{"formula": "a-In–Ga–Zn–O with cation ratio In:Ga:Zn = 1:1:2", "case": "O atom (of a hydroxyl; neighbours Zn at 2.08 Å (which has 5 O), Zn at 2.10 Å (4 O), In at 2.35 Å (3 O); H at 0.969 Å; 0.97 Å from the defect) at interstitial H (charge -1; as a hydroxyl; nearest metals Zn at 2.3 Å, Zn at 2.5 Å, Zn at 2.6 Å, In at 2.9 Å and Zn at 2.9 Å)", "xc": "r2SCAN", "remark": "not checked against measurements; a learned potential made the glass; it may ionize in a larger cell; metals trap two of the electrons, and in HSE06 such forms are almost never as stable as charge +1; includes a lasting rearrangement of the glass; without the cell's charged background, about 0.2 eV higher per unit of positive charge; with the core hole its sign may differ", "initial-state chemical shift of the O 1s binding energy from its mean in the defect-free film [eV]": 0.72, "O 1s binding energy shift in the initial-state approximation, relative to the same atom without the defect [eV]": 0.84}
{"formula": "Si₄O₅N₂ (amorphous)", "case": "reaction Si-O + H2O → Si-OH + H-O of one molecule with one Si-O bond, attack at Si bearing 3 O and 1 N, leaving O attached to 2 Si with a bond angle of 91°, at one 1.67 Å bond selected for a low-energy product", "xc": "rev-vdW-DF2 on r²SCAN+rVV10 geometries", "remark": "the same calculation in r2SCAN+rVV10 missed its lab check on reaction energies; a learned potential made the glass", "energy of the product minus that of the free molecule plus the empty glass [eV]": -0.96}
{"formula": "adsorption system AlH₃(N(CH₃)₃) on rhodium (111)", "xc": "rev-vdW-DF2", "remark": "this method missed its lab check on binding energies", "free energy of adsorption with harmonic vibrational contributions at 200 °C and 10 Pa [eV]": -2.72, "free energy of adsorption with harmonic vibrational contributions at 300 °C and 10 Pa [eV]": -2.46, "free energy of adsorption with harmonic vibrational contributions at 400 °C and 10 Pa [eV]": -2.20}
{"formula": "Te-substituted ZrO₂ with the tetragonal P42/nmc structure and an Te cation fraction of 6.25%", "case": "fully relaxed, single Zr₃₀Te₂O₆₄ SQS", "xc": "HSE06", "remark": "the same calculation in r2SCAN+rVV10 missed its lab check; the tetragonal cell is distorted, and is tetragonal only on average", "⟨ε^S⟩, static relative permittivity": 49.1, "lowest eigenvalue of the clamped static dielectric tensor": 22.8, "intermediate principal static dielectric constant at constant strain": 51.5, "ε_max^S (static, largest principal value)": 72.9}
{"formula": "the reaction SiClF3* → SiClF2* + F* on Si-terminated tetragonal WSi2(112)", "xc": "harmonic transition-state theory on RPBE//rev-vdW-DF2", "log10 of the site-normalized backward rate constant in s⁻¹ at unit coverages, 300 °C": -4.8, "log10 of the reactive sticking coefficient at 300 °C": -13.0}
{"formula": "amorphous oxide of In and Zn in the atomic ratio 1:2", "case": "Zn atom (bonded to 4 O; 2.40 Å from the defect) at interstitial H (charge -1; as a hydroxyl; nearest metals Zn at 2.4 Å, In at 2.4 Å, In at 2.8 Å, Zn at 3.0 Å and In at 3.0 Å)", "xc": "r2SCAN", "remark": "not checked against measurements; a learned potential made the glass; it may ionize in a larger cell; metals trap two of the electrons, and in HSE06 such forms are almost never as stable as charge +1; without the cell's charged background, about 0.2 eV higher per unit of positive charge; with the core hole its sign may differ", "initial-state chemical shift of the Zn 1s binding energy from its mean in the defect-free film [eV]": -0.03, "Zn 1s binding energy shift in the initial-state approximation, relative to the same atom without the defect [eV]": -0.08}
{"formula": "gaseous RuCl3Br⁺", "case": "cation of: bromotrichlororuthenium", "xc": "ωB97M-V//ωB97X-D3(BJ)", "spin multiplicity of the lowest electronic state": 2}
{"formula": "gas-phase reaction YCp2(OEt) → YCp2 + OEt", "xc": "a collision-limit estimate on CCSD(T)//PBE0-D3(BJ)", "remark": "not checked against measurements; the program warned about an electronic state", "maximum possible log10 k∞ at 200 °C, k∞ in s⁻¹": -34.3, "maximum possible log10 k∞ at 300 °C, k∞ in s⁻¹": -24.9, "maximum possible log10 k∞ at 400 °C, k∞ in s⁻¹": -18.2}
{"formula": "single Nb atom on freestanding monolayer 1H-WS₂ with one W and three adjacent S atoms removed from the upper face", "case": "landing site for approach from below", "xc": "r²SCAN+rVV10", "remark": "this method missed its lab check", "vertical displacement from the sheet midplane, upward positive [Å]": -0.16}
{"formula": "gas-phase reaction GeH3(SiH3) → GeH2(SiH3) + H", "xc": "PBE0-D3(BJ)", "initial-state Ge-H bond length for the ligand that is lost [Å]": 1.529, "summed Wiberg-Mayer bond order to the departing ligand": 0.97, "relaxed bond stiffness (inverse compliance) of the bond being cleaved [N/m]": 266, "net charge on the dissociating ligand in the undissociated reactant from Bader analysis [e]": -0.34, "vertical bond dissociation energy, electronic energy only [kJ mol⁻¹]": 349}
{"formula": "gaseous Sn(OtBu)", "case": "name: (tert-butoxo)tin", "xc": "binary-encounter-Bethe (BEB) theory on Hartree-Fock orbitals with an ωB97M-V threshold", "remark": "not checked against measurements", "σ_ion (total, electron impact, 50 eV) [Å²]": 15.6, "σ_ion (total, electron impact, 70 eV) [Å²]": 16.3, "σ_ion (total, electron impact, 100 eV) [Å²]": 15.6, "σ_ion (total, electron impact, 200 eV) [Å²]": 12.2, "σ_ion (total, electron impact, 500 eV) [Å²]": 7.11, "σ_ion (total, electron impact, 1000 eV) [Å²]": 4.29}
{"formula": "hafnium lead carbide MAX phase", "xc": "r2SCAN", "remark": "not checked against measurements", "Sharvin conductance per unit area through the (0001) plane [×10¹⁵ S/m²]": 0.266, "Sharvin conductance per unit area through the (101̄0) plane [×10¹⁵ S/m²]": 0.665, "Sharvin conductance per unit area through the (112̄0) plane [×10¹⁵ S/m²]": 0.669, "Sharvin conductance per unit area through the (101̄1) plane [×10¹⁵ S/m²]": 0.659, "ballistic conductance per area, mean over all planes [×10¹⁵ S/m²]": 0.567}
{"formula": "hexagonal Nb₇Ru₆B₈", "sg": "P6/m, #175", "case": "DFT-r2SCAN optimised crystal structure", "xc": "PBEsol + Boltzmann transport with a constant mean free path", "remark": "not checked against measurements", "transverse orbital magnetoresistance Δρ/ρ at Bλ = 100 T nm (averaged over three axes) [%]": 3.6, "transverse orbital magnetoresistance Δρ/ρ at Bλ = 1000 T nm (averaged over three axes) [%]": 96, "orbital Δρ/ρ (B ∥ I, three-axis average, Bℓ = 100 T nm) [%]": 1.7, "orbital Δρ/ρ (B ∥ I, three-axis average, Bℓ = 1000 T nm) [%]": 32}
{"formula": "the reaction CCHCH2CHC* → CCHCHCHC* + H* on Ir(111)", "xc": "harmonic transition-state theory on r²SCAN+rVV10//rev-vdW-DF2", "remark": "the same calculation in rev-vdW-DF2 missed its lab check on barriers", "log10 of the rate constant of the forward reaction in s⁻¹ at 200 °C": 2.6, "log10 of the rate constant of the forward reaction in s⁻¹ at 300 °C": 4.5, "log10 of the rate constant of the forward reaction in s⁻¹ at 400 °C": 5.8, "log10 of the site-normalized backward rate constant in s⁻¹ at unit coverages, 300 °C": 3.3}
{"formula": "bare α-Al2O3(0001)", "case": "surface Al atom (bonded to 3 O, and to C of the adsorbate; 0.4 Å above the adsorbate-free surface's top heavy atom; one of 2 alike) beside intact adsorbed AlMe2Cl, coverage 0.73 per nm²", "xc": "r²SCAN ΔSCF on r²SCAN+rVV10 geometries", "remark": "its lab check passed, but had no case like this", "Al 2p3/2 BE shift from the substrate signal [eV]": 0.24, "Al 2p3/2 core-level shift excluding final-state screening, relative to the same line of the substrate [eV]": -0.01, "core-hole screening contribution to the Al 2p3/2 BE shift relative to the substrate signal [eV]": 0.25}
{"formula": "the reaction CH3* → CH2* + H* on Ru(0001)", "xc": "harmonic transition-state theory on optB88-vdW//rev-vdW-DF2", "remark": "the same calculation in rev-vdW-DF2 missed its lab check on barriers", "log10 of the rate constant of the forward reaction in s⁻¹ at 200 °C": 8.8, "log10 of the rate constant of the forward reaction in s⁻¹ at 300 °C": 9.6, "log10 of the rate constant of the forward reaction in s⁻¹ at 400 °C": 10.1, "log10 of the site-normalized backward rate constant in s⁻¹ at unit coverages, 300 °C": 7.5}
{"formula": "bare Mo(110)", "case": "tricarbonyl(cycloheptatriene)molybdenum adsorbed on a full inhibitor layer of 3-hexyne (bound by hexyne → C6H9* + ½ H2; 3.3 per nm²), less one molecule per cell,, 1.54 nm² cell", "xc": "r²SCAN+rVV10", "remark": "not checked against measurements", "ΔE_ads for the molecularly adsorbed state (negative = stable) [eV]": -0.67}
{"formula": "wurtzite GaN with Sc on 25% of the cation sites", "case": "(0001) film at +1% biaxial strain, one quasi-random Ga36Sc12N48 cell, uniform polarization reversal through the layered hexagonal structure", "xc": "r2SCAN", "spontaneous polarization Ps (half the switched charge along c) [μC cm⁻²]": 116.5}
{"formula": "gaseous dmap⁺", "case": "rearranged, cation of: 1-dimethylamino-2-propoxyl radical", "xc": "ωB97M-V//ωB97X-D3(BJ)", "spin multiplicity of the lowest electronic state": 1}
{"formula": "interstitial H near the interface of h-BN on monolayer MoS2", "case": "0.5 Å into the h-BN from interface 1, bonded to 1 N at charge +1, bonded to 1 S at charge -1", "xc": "HSE06+D3(BJ)", "remark": "one site in one model; shallow levels aren't counted; includes a wider rearrangement of the stack", "stable defect charge at EF = EV of 1L-MoS₂ [e]": 1, "lowest-energy charge state when the Fermi level is at the conduction band edge of the MoS₂ monolayer [e]": -1}
{"formula": "borosilicate glass with 4 B per 15 Si and one extra Zn atom", "case": "charge state +2, averaged over the lowest-energy site in each cell", "xc": "r2SCAN", "remark": "the glass is a bond-switching model", "electrons lost by Zn according to Bader charge analysis [e]": 1.42, "spin moment of the whole cell (N↑ − N↓) [Bohr magnetons]": 0}
{"formula": "quartz (silicon dioxide)", "sg": "P3₂21, #154", "case": "Ag interstitial defect, charge 0, spin 1/2, about C2 symmetry, nucleus: O with 2 Si at 1.62 to 1.63 Å, 2.96 Å from the atom with the most spin, mean of 2 alike", "xc": "HSE06", "remark": "this charge is never the stable one", "p-orbital spin population in the atom's PAW sphere [electrons]": 0.003}
{"formula": "V_Ga in the near-interface region of an amorphous Al₂O₃/amorphous InGaZnO₄ heterostructure", "case": "0.4 angstroms inside the InGaZnO₄ (amorphous) from interface 1", "xc": "HSE06", "remark": "one site in one model; a metastable level; the glass itself may hold the carrier; includes a wider rearrangement of the stack; this method missed its lab check", "+2/+1 trap level above the valence band edge of amorphous InGaZnO₄ [eV]": 0.55, "+1/0 trap level above the valence band edge of amorphous InGaZnO₄ [eV]": 2.38}
{"formula": "gaseous GeCl2(CO)", "case": "name: carbonyldichlorogermanium", "xc": "ωB97M-V//ωB97X-D3(BJ)", "√⟨r²⟩ of the excess-electron orbital at the anion's equilibrium structure [Å]": 2.1}
{"formula": "bare TiN(100)", "case": "reaction Mo(C6H6)2 → C12H11Mo* + H* (by C-H scission, with the H going to the surface's N), 1.16 nm² cell", "xc": "optB88-vdW//r²SCAN+rVV10", "remark": "r2SCAN+rVV10 missed its lab check on barriers", "activation barrier from the adsorbed state [eV]": 1.19}
{"formula": "doubly H-occupied O vacancy in amorphous indium gallium zinc oxide (In:Ga:Zn = 3:1:2)", "case": "averaged over sites", "xc": "HSE06 (relaxed in HSE06)", "remark": "a learned potential made the glass; not checked against measurements; in r2SCAN it would probably ionise first at some sites", "lowest barrier for a single H hop between metal atoms, charge state 0 [eV]": 0.73}
{"formula": "amorphous In-Zn oxide (In:Zn = 1:1)", "case": "Zn atom (neighbours O at 1.89, 1.96, 2.05 and 2.11 Å; H at 1.77 Å; nearest metal In at 3.01 Å; 1.77 Å from the defect) at an O vacancy holding two H (charge +1; as two H on metals; the missing O was bonded to 2 In and 1 Zn; nearest metals Zn at 1.8 Å, In at 2.1 Å, In at 2.2 Å, In at 3.2 Å and In at 3.4 Å)", "xc": "HSE06 on r²SCAN geometries", "remark": "a learned potential made the glass; the structure isn't a minimum in HSE06; this form is never the stable one in HSE06", "s-like net spin within the atom's PAW radius [electrons]": -0.011, "p-orbital spin population in the atom's PAW sphere [electrons]": -0.005, "local d spin magnetization in the PAW sphere [electrons]": 0.079}
{"formula": "silicon nitride wet-etch step in which aqueous HF with acetic acid breaks the Si-N bond of the model cluster Si(NH₂)₃-NHSiH₃", "case": "1 M pre-complexed etchant, +3 explicit H2O, associative route", "xc": "ωB97M-V/SMD//B3LYP-D4", "remark": "this method missed its lab check", "electronic energy ΔE of the prereaction complex referenced to the free reactants [kJ mol⁻¹]": -75.1, "electronic energy of the first saddle point (Si–F bond formation) measured from the separated reactants [kJ mol⁻¹]": -69.3, "ΔEel (separated reactants → INT1 adduct) [kJ mol⁻¹]": -121.7, "Eel(TS2, H transfer) − Eel(separated reactants) [kJ mol⁻¹]": -100.9, "electronic energy of the second intermediate (adduct) relative to the isolated reactants [kJ mol⁻¹]": -126.8, "electronic energy of TS3 (Si-N bond cleavage) relative to the separated reactants [kJ mol⁻¹]": -84.0}
{"formula": "reaction intermediate along the gas-phase insertion pathway from RhCl₃ and SiH₂ to Rh(SiH₂Cl)Cl₂", "case": "2S+1 = 1, both reactant-side and product-side bonds present", "xc": "PBE0-D3(BJ)//ωB97X-D3(BJ)", "remark": "not checked against measurements; a ground state's spin is unsure", "H(298 K) − ΣH(free reactants, 298 K) [kJ mol⁻¹]": -413.8}
{"formula": "(101̄0) face of AlN whose topmost Al atoms each carry one OH and whose topmost N atoms each carry one H", "case": "band of the Al-O stretch of OH bonded to Al (one mode per cell), simulation cell of 0.9 nm²", "xc": "r²SCAN+rVV10", "average bond length for the stretching mode [Å]": 1.736, "Cartesian harmonic force constant k coupling the two atoms along their bond [eV/Å²]": 19.2, "assigned motion's contribution to the vibrational band [%]": 68}
{"formula": "Hf in place of one Rh atom 0.8 Å below the Si-terminated MnP-type RhSi(011) surface", "case": "axes b < a < c", "xc": "rev-vdW-DF2", "remark": "this method missed its lab check on pure metals; metastable, as a structure with a displaced host atom lies lower", "substitution energy of Hf for Rh relative to bulk Hf and bulk Rh [eV]": 1.34, "energy of segregation from the corresponding site 3.3 Å deep to this site (negative if favorable) [eV]": 0.25}
{"formula": "single Sn-for-Nb substitution 0.7 Å under the terminating Si plane of NbSi₂(101̄2)", "case": "optimized geometry has Sn off its nominal site", "xc": "rev-vdW-DF2", "remark": "this method missed its lab check on pure metals", "E_f(Sn_Nb) with μ_Sn from solid α-Sn and μ_Nb from solid Nb [eV]": 1.43, "energy of segregation from the corresponding site 4.1 Å deep to this site (negative if favorable) [eV]": -3.08}